When tetragonal ScNbO4 (I41/a, #88) is calculated with GGA-PBEsol, the ε(0) is 39.1. When rhombohedral FrLuSe2 (R-3m, #166) (biaxially strained by +1.6% in the (10-10) plane, cell otherwise fixed) is calculated with r²SCAN, the ε(0) is 13.1. When monoclinic CaZrHf2O7 (C2, #5) is calculated with GGA-PBEsol, the ε(0) is 11.8. When rhombohedral Na4BeAs2 (R-3m, #166) is calculated with r²SCAN (remark: doubtful), the ε(0) is 8.9.